NpO6SrV (P312, #149) by r2SCAN shifted to the HSE06 gap → long-wavelength refractive index 2.20, ion-clamped dielectric constant 4.83, refractive index n (λ = 589 nm) 2.37, long-wavelength Δn 0.384, optical birefringence at 589 nm 0.555, E_onset (direct absorption, α = 1/μm) 2.46 eV
AlGd3S7V (P63, #173) by r2SCAN shifted to the HSE06 gap → long-wavelength refractive index 2.50, ion-clamped dielectric constant 6.27, refractive index n (λ = 589 nm) 2.66, long-wavelength Δn 0.026, optical birefringence at 589 nm 0.050, E_onset (direct absorption, α = 1/μm) 2.58 eV